Q: What does GGA-PBE give for PdTe2 (P-3m1, No. 164) (+2% isotropic strain within the (0001) plane)?
A: The strain along the (0001) plane normal is -2.190 %.

Q: What does r²SCAN give for Pb3Ba (R-3m, No. 166) (-2.25% isotropic strain within the (0001) plane)?
A: The strain along the (0001) plane normal is 1.306 %.

Q: What does rev-vdW-DF2 give for FeCl2 (R-3m, No. 166) (-0.75% isotropic strain within the (0001) plane)?
A: The strain along the (0001) plane normal is 0.489 %.

Task: estimate the PBE+D3(BJ) result for Janus SnSSe (+0.5% isotropic strain within the (0001) plane).
Answer: strain along the (0001) plane normal -0.519 %

Task: estimate the GGA-PBE result for Cr3C2N (P-62m) (+0.8% biaxial strain in the (0001) plane) (remark: doubtful).
Answer: strain along the (0001) plane normal -0.324 %

Q: What does GGA-PBE give for Ga2Al4AsPSb4 (P3m1) (-1.6% biaxial strain in the (0001) plane)?
A: The strain along the (0001) plane normal is 0.785 %.

Q: What does PBE+D3(BJ) give for ordered InSe0.5S0.5 (P-6m2, No. 187) (-0.75% isotropic strain within the (0001) plane)?
A: The strain along the (0001) plane normal is 0.516 %.

Task: estimate the GGA-PBEsol result for ZnSe (R3m) (+1% biaxial strain in the (0001) plane).
Answer: strain along the (0001) plane normal -0.634 %

Q: What does GGA-PBEsol give for Co3LaB4O12 (R32, No. 155) (+1% isotropic strain within the (0001) plane)?
A: The strain along the (0001) plane normal is -1.154 %.

Task: estimate the GGA-PBEsol result for LiMg2Mn3O8 (R3m) (-3.6% biaxial strain in the (0001) plane).
Answer: strain along the (0001) plane normal 2.520 %

Q: What does GGA-PBEsol give for Zn3S2Se (P3m1, No. 156) (+1.2% isotropic strain within the (0001) plane)?
A: The strain along the (0001) plane normal is -0.772 %.

Q: What does GGA-PBEsol give for ordered Cd0.5Zn0.5O (P3m1, No. 156) (-0.75% isotropic strain within the (0001) plane)?
A: The strain along the (0001) plane normal is 0.726 %.

Task: estimate the GGA-PBE result for NiCoV2Si8 (R3m, No. 160) (-1% isotropic strain within the (0001) plane).
Answer: strain along the (0001) plane normal 0.546 %

Q: What does rev-vdW-DF2 give for GeBi2Sb2Te7 (P3m1, No. 156) (-3% isotropic strain within the (0001) plane)?
A: The strain along the (0001) plane normal is 3.360 %.

Task: estimate the GGA-PBE result for Y2O3 (R-3c) (-0.75% biaxial strain in the (0001) plane).
Answer: strain along the (0001) plane normal 0.763 %

Task: estimate the GGA-PBE result for Cu3Co5 (P-6m2, No. 187) (-2.4% isotropic strain within the (0001) plane).
Answer: strain along the (0001) plane normal 1.498 %

Task: estimate the GGA-PBEsol result for Ni4PtFe (P3m1, No. 156) (+1% isotropic strain within the (0001) plane).
Answer: strain along the (0001) plane normal -0.778 %

Task: estimate the r²SCAN result for Zn2Ca (P6/mmm, No. 191) (+1% isotropic strain within the (0001) plane).
Answer: strain along the (0001) plane normal -2.330 %

Q: What does GGA-PBEsol give for CuRh (P-6m2, No. 187) (-2% isotropic strain within the (0001) plane)?
A: The strain along the (0001) plane normal is 1.487 %.

Q: What does r²SCAN give for MoNbN2 (P-3m1, No. 164) (+2% isotropic strain within the (0001) plane)?
A: The strain along the (0001) plane normal is -0.985 %.

Task: estimate the PBE+D3(BJ) result for trigonal Se (+1.6% isotropic strain within the (0001) plane).
Answer: strain along the (0001) plane normal -0.843 %

Q: What does r2SCAN+rVV10 give for NiPSe3 (R3, No. 146) (+0.75% isotropic strain within the (0001) plane)?
A: The strain along the (0001) plane normal is -0.450 %.

Task: estimate the GGA-PBEsol result for ordered Ta0.25Nb0.75Co2 (R3m, No. 160) (+3% isotropic strain within the (0001) plane).
Answer: strain along the (0001) plane normal -1.927 %

Task: estimate the GGA-PBE result for Ni2FeTeO6 (R3, No. 146) (-1% isotropic strain within the (0001) plane) (remark: not the ground state).
Answer: strain along the (0001) plane normal 1.029 %

Q: What does GGA-PBE give for Al3Ba3SiGe2 (R32, No. 155) (+4.5% isotropic strain within the (0001) plane)?
A: The strain along the (0001) plane normal is -2.733 %.

Q: What does GGA-PBE give for Cr2BiYO6 (R3, No. 146) (+1.2% isotropic strain within the (0001) plane)?
A: The strain along the (0001) plane normal is -1.557 %.

Task: estimate the GGA-PBEsol result for NbP (P-6m2, No. 187) (-0.75% isotropic strain within the (0001) plane).
Answer: strain along the (0001) plane normal 0.561 %

Task: estimate the GGA-PBEsol result for In2AgNiPd (P3m1, No. 156) (+0.75% isotropic strain within the (0001) plane).
Answer: strain along the (0001) plane normal -0.497 %

Q: What does GGA-PBEsol give for AlGa6N3As4 (R3m, No. 160) (+1% isotropic strain within the (0001) plane)?
A: The strain along the (0001) plane normal is -0.512 %.

Task: estimate the GGA-PBEsol result for hexagonal La2O3 (P-3m1, No. 164) (+2.25% isotropic strain within the (0001) plane).
Answer: strain along the (0001) plane normal -2.949 %

Task: estimate the GGA-PBEsol result for ordered In0.25Ga0.75Sb (P3m1, No. 156) (-1.5% isotropic strain within the (0001) plane).
Answer: strain along the (0001) plane normal 0.733 %

Task: estimate the GGA-PBEsol result for MnCoNi (P3m1) (+3% biaxial strain in the (0001) plane).
Answer: strain along the (0001) plane normal -1.439 %